Computed values

We ran HSE06 on a 2D form of Bi5SbSe9 (remark: doubtful: it includes the strain energy of another functional's geometry) and found that its mixing energy relative to isostructural Sb2Se3 and Bi2Se3 sheets is -1.659 meV atom⁻¹. We ran PET-OMAD-S (machine-learned potential) on a 2D form of Bi4Sb2Se9 (remark: doubtful: the cell and its end members may not have kept one structure) and found that its mixing energy relative to isostructural Sb2Se3 and Bi2Se3 sheets is -3.701 meV atom⁻¹.